Simulation summary

1. bare, unpassivated (-111) surface of the monoclinic polymorph of HfO2, C atom (in C9H24HfN3; bonded to 3 H and C; C-C 1.53 Å; one of 2 alike) of the adsorbed product of the step Hf(NEtMe)4 → Hf(NEtMe)3* + NEtMe*, coverage 0.76 per nm²: PBEsol ΔSCF on r²SCAN+rVV10 geometries (remark: its lab check passed, but had no case like this; the product may have lower forms) C 1s XPS binding energy referred to the vacuum level of the surface before adsorption and calibrated to a single measured peak 290.28 eV
2. α-cristobalite SiO2(101) with OSiMe3 and OH coverages of 2.4 and 2.4 nm⁻², surface C atom (bonded to 3 H, and to O of the adsorbate; 1.5 Å below the adsorbate-free surface's top heavy atom) beside reacted atomic O (turned into CH3O (with CH3 from the slab, on Si)), coverage 0.61 per nm²: PBEsol ΔSCF on r²SCAN+rVV10 geometries (remark: its lab check passed, but had no case like this; one of several forms of this termination; other products may be lower) C 1s XPS binding energy referred to the vacuum level of the surface before adsorption and calibrated to a single measured peak 291.33 eV
3. O-precovered Ru(0001) (0.25 ML, hcp sites, 2×2), C atom (bonded to 3 H and N; C-N 1.45 Å; one of 3 alike) of intact adsorbed Al(NMe2)3, coverage 0.99 per nm²: RPBE ΔSCF on r²SCAN+rVV10 geometries (remark: its lab check passed, but had no case like this) C 1s core-level binding energy (CLBE, Fermi-level reference, aligned to one measured peak) 285.33 eV
4. Mo(110) with one threefold-site O atom per two top-layer Mo atoms (2×1 periodicity), C atom (bonded to 3 C and Ru; one of 2 alike) of intact adsorbed tricarbonyl(2,3-dimethylbutadiene)ruthenium, coverage 0.89 per nm²: PBEsol ΔSCF on r²SCAN+rVV10 geometries (remark: its lab check passed, but had no case like this; at best metastable, as a reacted form is lower) C 1s core-level binding energy (CLBE, Fermi-level reference, aligned to one measured peak) 284.81 eV
5. bare, unpassivated (0001) surface of the α polymorph of Al2O3, C atom (in C6H18N3Zr; bonded to 3 H and N; C-N 1.45 Å) of reacted ZrCp(NMe2)3 (split into C6H18N3Zr (on Al and O) and C5H5 (on Al)), coverage 0.73 per nm²: HSE06 ΔSCF on r²SCAN+rVV10 geometries (remark: its lab check passed, but had no case like this; other products may be lower) C 1s XPS binding energy referred to the vacuum level of the surface before adsorption and calibrated to a single measured peak 290.04 eV